1. B2Se3 (space group R-3c): r²SCAN+rVV10 CBM effective mass 0.33 m0
2. cubic ordered Hf0.25Zr0.75S2 (space group P-43m): r2SCAN CBM effective mass 0.51 m0
3. monoclinic In6TeSe2S3 (space group Cm), uniaxial [100] strain of -1.2%: LDA (remark: doubtful: the gap is so narrow that the bands may be inverted) CBM effective mass 0.06 m0
4. orthorhombic SrScCuS3 (space group Cmcm), keeping the SrLuCuS3 lattice: r²SCAN+rVV10 CBM effective mass 0.78 m0
5. Janus SnSSe, ε_biax = -0.75% in the (0001) plane: LDA (VWN) CBM effective mass 0.30 m0
6. monoclinic ordered W0.5Mo0.5S0.25Se1.75 (space group Pm), ε_biax = +4.5% in the (001) plane: LDA CBM effective mass 0.52 m0
7. monoclinic SnWO5 (space group Cc), uniaxial [010] strain of -1%: AM05 (remark: doubtful) CBM effective mass 1.38 m0
8. tetragonal ordered Hf0.5Zr0.5SiS4 (space group I-4m2): PBEsol CBM effective mass 0.35 m0